DFT results

compound  symmetry  system  functional  result
tetragonal RbCuCl₃  I4/mmm, no. 139  -  PBEsol+DMFT  maximum long-time d-shell magnetic moment in the paramagnetic phase 0.016 μ_B; highest instantaneous on-site magnetic moment of the d electrons 0.852 μ_B
orthorhombic LaCuIn₂  Cmcm, no. 63  (001) surface plane, 10.9 Å thick film  GGA-PBEsol  density of electronic states g(E) within roughly 0.2 eV on either side of the Fermi level 0.699 states/eV per atom
monoclinic Mg₃Zn₃S₅Se  Cm, no. 8  neutral Zn antisite on the Mg site (Zn_Mg) (next to 4 S), 36-atom cell, chemical potentials of the pure elements  HSE06 hybrid DFT  defect formation energy 1.24 eV
monoclinic ordered Cd₀.₂₅Zn₀.₇₅O  P2₁, no. 4  substitutional F impurity at the O site (F_O) (site 1 of 4), 1 out of 16  SevenNet-l3i5 (machine-learned potential)  substitution energy -0.79 eV
tetragonal YSc₄  I4/mmm, no. 139  (110) surface plane, 7.0 Å thick film  r2SCAN+SOC  work function 2.88 eV
Ca3LaZn8  P3  -  vdW-DF2  density of electronic states g(E) within roughly 0.4 eV on either side of the Fermi level 0.543 states/eV per atom
PtPd2Al  I4/mcm  Ag substituting for Pt, 1 in 8  r2SCAN meta-GGA  substitution energy 0.64 eV
orthorhombic HfFe₆Ga₆  Immm, no. 71  neutral Ga vacancy (V_Ga) (site 1 of 3), 26-atom cell, chemical potentials of the pure elements  GGA-PBEsol  defect formation energy 2.03 eV